DFT results

Crystal & Symmetry & Case & Functional & Remark & Work function [eV] \\
\hline
Nb₂Zr & No. 69 & (010) surface, slab thickness = 9.9 Å & DFT (PBE) & - & 4.3 \\
W2Zr2S6TeSe & - & sheet & DFT (r2SCAN) & doubtful & 5.6 \\
CoHfW & No. 69 & (110) surface, slab thickness = 4.3 Å & DFT (PBEsol) & - & 4.1 \\
CuAl2-type AgIn₂ & - & (101) surface, slab thickness = 8.9 Å & PW91 & - & 4.0 \\